ordered In0.5Al0.5BSb2 (No. 121)
functional: WC
remark: doubtful: it includes the strain energy of another functional's geometry
heat of formation: 0.34 eV/atom

Ti4IrNi3 (No. 166)
functional: HSE06
calculated E_gap: 0.00 eV